DFT results

- HfCuF7 (space group P21): HSE computed band gap 3.59 eV